First-principles data

bare Rh(111), surface Rh atom (bonded to 9 Rh, and to Cl of the adsorbate; 0.1 Å above the adsorbate-free surface's top heavy atom; one of 6 alike) beside reacted Cl2 (split into 2 × Cl (on Rh)), coverage 1.01 per nm² by RPBE ΔSCF on r2SCAN+rVV10 geometries (remark: other products may be lower) → binding energy E_b of the rhodium 3d5/2 level with respect to the Fermi energy after calibration to one experimental line 306.87 eV, Rh 3d5/2 binding energy shift relative to the substrate peak -0.35 eV